HSE06+rVV10 on r2SCAN+rVV10 geometries run on one Pt atom on free-standing graphene with a single C vacancy, at 4% biaxial tension (remark: the same calculation in r2SCAN+rVV10 missed its lab check) finished: binding energy (at its deepest site, against the free atom, positive if bound) = 8.37 eV, energy relative to the free atom (at the transition state for passing through) = -6.83 eV, energy relative to an adatom on the pristine sheet (at its deepest site) = -6.44 eV, energy relative to an adatom on the pristine sheet (at the transition state for passing through) = -4.90 eV
rev-vdW-DF2 on r2SCAN+rVV10 geometries run on single titanium atom on free-standing monolayer 1H-MoS2 with O in place of both S atoms of one column (remark: the same calculation in r2SCAN+rVV10 missed its lab check; a lower state that displaces an atom of the sheet isn't counted) finished: binding energy (at its deepest site, against the free atom, positive if bound) = 3.80 eV, energy relative to an adatom on the pristine sheet (at its deepest site) = -1.08 eV
rev-vdW-DF2 on r2SCAN+rVV10 geometries run on Mn single atom + V_S(top) + V_S(bottom), nearest pair, in free-standing 1T-HfS2 monolayer (remark: the same calculation in r2SCAN+rVV10 missed its lab check) finished: binding energy (at its deepest site, against the free atom, positive if bound) = 3.01 eV, energy relative to the free atom (at the transition state for passing through) = -1.46 eV, energy relative to an adatom on the pristine sheet (at its deepest site) = -0.45 eV, energy relative to an adatom on the pristine sheet (at the transition state for passing through) = 1.10 eV
r2SCAN+rVV10 run on one Au atom on free-standing monolayer 1H-MoS2 with two S vacancies, one in each face and as close as they can be (remark: this method missed its lab check) finished: binding energy (at its deepest site, against the free atom, positive if bound) = 3.13 eV, energy relative to the free atom (at the transition state for passing through) = 0.22 eV, energy relative to bulk Au (at its deepest site) = 0.69 eV, energy relative to bulk Au (at the transition state for passing through) = 4.04 eV, energy relative to an adatom on the pristine sheet (at its deepest site) = -2.09 eV, energy relative to an adatom on the pristine sheet (at the transition state for passing through) = 1.26 eV
HSE06+rVV10 on r2SCAN+rVV10 geometries run on one Zr atom on free-standing graphene with a trivacancy (remark: the same calculation in r2SCAN+rVV10 missed its lab check) finished: binding energy (at its deepest site, against the free atom, positive if bound) = 9.51 eV, energy relative to the free atom (at the transition state for passing through) = -9.51 eV, energy relative to an adatom on the pristine sheet (at its deepest site) = -7.50 eV, energy relative to an adatom on the pristine sheet (at the transition state for passing through) = -7.50 eV
rev-vdW-DF2 on r2SCAN+rVV10 geometries run on one K atom on free-standing monolayer 1T-SnS2 with one S vacancy in the upper face (remark: the same calculation in r2SCAN+rVV10 missed its lab check) finished: binding energy (at its deepest site, against the free atom, positive if bound) = 2.92 eV, energy relative to the free atom (at the transition state for passing through) = -0.55 eV, energy relative to an adatom on the pristine sheet (at its deepest site) = -0.27 eV, energy relative to an adatom on the pristine sheet (at the transition state for passing through) = 2.10 eV
rev-vdW-DF2 on r2SCAN+rVV10 geometries run on one Cr atom on free-standing monolayer 1T-ZrS2 with two S vacancies, one in each face and as close as they can be (remark: the same calculation in r2SCAN+rVV10 missed its lab check; the empty opening is metastable) finished: binding energy (at its deepest site, against the free atom, positive if bound) = 2.80 eV, energy relative to the free atom (at the transition state for passing through) = -1.75 eV, energy relative to an adatom on the pristine sheet (at its deepest site) = 0.21 eV, energy relative to an adatom on the pristine sheet (at the transition state for passing through) = 1.26 eV
RPBE on rescaled r2SCAN geometries run on Cu (Fm-3m), Zn-C pair (Zn on Cu's site and interstitial C), 108-site supercell, 4.02 Å apart, sharing 1 host neighbour, C beside 6 Cu (remark: not checked against measurements) finished: binding energy (positive if they attract) = 0.011 eV
RPBE on r2SCAN+rVV10 geometries run on one Re atom on a perfect, vacancy-free 1T-PtSe2 ML sheet (freestanding) (remark: the same calculation in r2SCAN+rVV10 missed its lab check; a second code binds it more weakly) finished: binding energy (at its deepest site, against the free atom, positive if bound) = 3.80 eV
rev-vdW-DF2 on r2SCAN+rVV10 geometries run on one Pd atom on free-standing monolayer 1T-HfS2 with two S vacancies, one in each face and as close as they can be (remark: the same calculation in r2SCAN+rVV10 missed its lab check) finished: binding energy (at its deepest site, against the free atom, positive if bound) = 4.98 eV, energy relative to the free atom (at the transition state for passing through) = -3.67 eV, energy relative to an adatom on the pristine sheet (at its deepest site) = -1.57 eV, energy relative to an adatom on the pristine sheet (at the transition state for passing through) = -0.26 eV
PBEsol on rescaled r2SCAN geometries run on copper dialuminide (CuAl2) (No. 140), substitutional-interstitial Ti-F pair (Ti on the Al site), θ phase, 96-atom host supercell (remark: not checked against measurements; the interaction reaches far, so further shells and periodic images may matter) finished: binding energy (of the most stable configuration found, positive if they attract) = 0.166 eV
HSE06+rVV10 on r2SCAN+rVV10 geometries run on one Au atom on free-standing monolayer 1H-MoSe2 with O in place of one Se of the upper face (remark: the same calculation in r2SCAN+rVV10 missed its lab check) finished: binding energy (at its deepest site, against the free atom, positive if bound) = 0.85 eV, energy relative to the free atom (at the transition state for passing through) = 2.22 eV, energy relative to an adatom on the pristine sheet (at its deepest site) = 0.03 eV, energy relative to an adatom on the pristine sheet (at the transition state for passing through) = 3.10 eV
r2SCAN+rVV10 run on one Pd atom on free-standing pristine monolayer h-BN, at 6% biaxial tension (remark: this method missed its lab check) finished: binding energy (at its deepest site, against the free atom, positive if bound) = 1.62 eV, energy relative to the free atom (at the transition state for passing through) = 2.34 eV, energy relative to bulk Pd (at its deepest site) = 2.82 eV, energy relative to bulk Pd (at the transition state for passing through) = 6.78 eV
HSE06+rVV10 on r2SCAN+rVV10 geometries run on one Re atom on free-standing monolayer 1H-MoS2 with one Mo vacancy (remark: the same calculation in r2SCAN+rVV10 missed its lab check; a second code binds it more weakly) finished: binding energy (at its deepest site, against the free atom, positive if bound) = 13.97 eV
HSE06+rVV10 on r2SCAN+rVV10 geometries run on isolated Cs atom on a suspended pristine 1H-MoSe2 monolayer (remark: the same calculation in r2SCAN+rVV10 missed its lab check) finished: binding energy (at its deepest site, against the free atom, positive if bound) = 1.82 eV, energy relative to the free atom (at the transition state for passing through) = 8.14 eV
r2SCAN+rVV10 run on 1T-PtSe2 monolayer, free-standing, with one top-side Se point vacancy and one Mg atom (remark: this method missed its lab check) finished: binding energy (at its deepest site, against the free atom, positive if bound) = 2.77 eV, energy relative to the free atom (at the transition state for passing through) = -1.27 eV, energy relative to bulk Mg (at its deepest site) = -0.96 eV, energy relative to bulk Mg (at the transition state for passing through) = 0.54 eV, energy relative to an adatom on the pristine sheet (at its deepest site) = -1.80 eV, energy relative to an adatom on the pristine sheet (at the transition state for passing through) = -0.29 eV
rev-vdW-DF2 on r2SCAN+rVV10 geometries run on Ir adatom (single atom) on defect-free freestanding graphene (remark: the same calculation in r2SCAN+rVV10 missed its lab check) finished: binding energy (at its deepest site, against the free atom, positive if bound) = 1.51 eV, energy relative to the free atom (at the transition state for passing through) = 5.11 eV
rev-vdW-DF2 on r2SCAN+rVV10 geometries run on one Ru atom on free-standing pristine monolayer 1T-TiS2 (remark: the same calculation in r2SCAN+rVV10 missed its lab check) finished: binding energy (at its deepest site, against the free atom, positive if bound) = 5.76 eV, energy relative to the free atom (at the transition state for passing through) = -4.16 eV
rev-vdW-DF2 on r2SCAN+rVV10 geometries run on one Mo atom on free-standing pristine monolayer 1H-WSe2, at 6% biaxial tension (remark: the same calculation in r2SCAN+rVV10 missed its lab check) finished: binding energy (at its deepest site, against the free atom, positive if bound) = 4.78 eV
r2SCAN+rVV10 run on Ir adatom on a free-standing 1H-WSe2 monolayer with a V_Se2 column vacancy (top and bottom Se of the same column missing) (remark: this method missed its lab check) finished: binding energy (at its deepest site, against the free atom, positive if bound) = 5.41 eV, energy relative to the free atom (at the transition state for passing through) = -4.72 eV, energy relative to bulk Ir (at its deepest site) = 2.17 eV, energy relative to bulk Ir (at the transition state for passing through) = 2.86 eV, energy relative to an adatom on the pristine sheet (at its deepest site) = -2.86 eV, energy relative to an adatom on the pristine sheet (at the transition state for passing through) = -2.17 eV
HSE06+rVV10 on r2SCAN+rVV10 geometries run on one Na atom on a free-standing graphene monolayer with a divacancy and 4 substitutional O at its rim (remark: the same calculation in r2SCAN+rVV10 missed its lab check) finished: binding energy (at its deepest site, against the free atom, positive if bound) = 1.71 eV, energy relative to the free atom (at the transition state for passing through) = -0.76 eV, energy relative to an adatom on the pristine sheet (at its deepest site) = -0.91 eV, energy relative to an adatom on the pristine sheet (at the transition state for passing through) = 0.04 eV
HSE06+rVV10 on r2SCAN+rVV10 geometries run on one Ti atom on free-standing pristine monolayer h-BN, at 2% biaxial tension (remark: the same calculation in r2SCAN+rVV10 missed its lab check) finished: binding energy (at its deepest site, against the free atom, positive if bound) = 0.79 eV, energy relative to the free atom (at the transition state for passing through) = 4.32 eV
rev-vdW-DF2 on r2SCAN+rVV10 geometries run on one Cs atom on free-standing monolayer 1H-WSe2 with one Se vacancy in the upper face (remark: the same calculation in r2SCAN+rVV10 missed its lab check) finished: binding energy (at its deepest site, against the free atom, positive if bound) = 2.29 eV, energy relative to the free atom (at the transition state for passing through) = 7.93 eV, energy relative to an adatom on the pristine sheet (at its deepest site) = -1.17 eV, energy relative to an adatom on the pristine sheet (at the transition state for passing through) = 9.05 eV
HSE06+rVV10 on r2SCAN+rVV10 geometries run on single V adatom on suspended graphene with a 555-777 divacancy (3 pentagons, 3 heptagons) (remark: the same calculation in r2SCAN+rVV10 missed its lab check) finished: binding energy (at its deepest site, against the free atom, positive if bound) = 2.89 eV, energy relative to the free atom (at the transition state for passing through) = 0.47 eV, energy relative to an adatom on the pristine sheet (at its deepest site) = -2.13 eV, energy relative to an adatom on the pristine sheet (at the transition state for passing through) = 1.23 eV
RPBE on r2SCAN+rVV10 geometries run on W single atom + 2 V_S (adjacent, both top layer) in free-standing 1H-WS2 monolayer (remark: the same calculation in r2SCAN+rVV10 missed its lab check) finished: binding energy (at its deepest site, against the free atom, positive if bound) = 4.67 eV, energy relative to the free atom (at the transition state for passing through) = -1.15 eV, energy relative to an adatom on the pristine sheet (at its deepest site) = -3.86 eV, energy relative to an adatom on the pristine sheet (at the transition state for passing through) = -0.34 eV
PBEsol on rescaled r2SCAN geometries run on iridium (Ir) (No. 225), Ti–Ti solute pair (both atoms on Ir lattice sites), supercell of 108 sites, pair distance 2.86 Å, ideal sites 2.72 Å apart, 4 shared host neighbours (remark: the same calculation in r2SCAN missed its lab check on indium's pairs in Cu and Ag; the interaction reaches far, so further shells and periodic images may matter) finished: binding energy (positive if they attract) = -0.460 eV
r2SCAN+rVV10 run on one Pt atom on free-standing pristine monolayer 1H-MoS2, at 4% biaxial tension (remark: this method missed its lab check) finished: binding energy (at its deepest site, against the free atom, positive if bound) = 3.40 eV, energy relative to the free atom (at the transition state for passing through) = -1.41 eV, energy relative to bulk Pt (at its deepest site) = 2.71 eV, energy relative to bulk Pt (at the transition state for passing through) = 4.70 eV
RPBE-D3(0) on r2SCAN+rVV10 geometries run on lone N atom on a single substrate-free layer of pristine 2D h-BN (remark: barely checked against measurements) finished: binding energy (at its deepest site, against the free atom, positive if bound) = 0.42 eV, energy relative to ½ N2 (at its deepest site) = 4.61 eV
HSE06+rVV10 on r2SCAN+rVV10 geometries run on one Pd atom on free-standing graphene with a trivacancy (remark: the same calculation in r2SCAN+rVV10 missed its lab check) finished: binding energy (at its deepest site, against the free atom, positive if bound) = 5.62 eV, energy relative to an adatom on the pristine sheet (at its deepest site) = -4.44 eV
RPBE on r2SCAN+rVV10 geometries run on free-standing monolayer 1T-PtSe2 with one Pt vacancy and one adsorbed Bi atom (remark: the same calculation in r2SCAN+rVV10 missed its lab check; a much deeper state that heals the lattice may be missing) finished: binding energy (at its deepest site, against the free atom, positive if bound) = 2.33 eV, energy relative to an adatom on the pristine sheet (at its deepest site) = -2.12 eV
rev-vdW-DF2 on r2SCAN+rVV10 geometries run on one zinc atom on free-standing graphene with a six-atom hole (one ring) whose 6 rim atoms are replaced by nitrogen (remark: the same calculation in r2SCAN+rVV10 missed its lab check) finished: binding energy (at its deepest site, against the free atom, positive if bound) = 1.33 eV, energy relative to an adatom on the pristine sheet (at its deepest site) = -1.20 eV
rev-vdW-DF2 on r2SCAN+rVV10 geometries run on one Cr atom on suspended single-layer 1H-MoSe2 with two adjacent Se2 double vacancies, each an empty column (remark: the same calculation in r2SCAN+rVV10 missed its lab check) finished: binding energy (at its deepest site, against the free atom, positive if bound) = 3.36 eV, energy relative to the free atom (at the transition state for passing through) = -3.03 eV, energy relative to an adatom on the pristine sheet (at its deepest site) = -2.21 eV, energy relative to an adatom on the pristine sheet (at the transition state for passing through) = -1.89 eV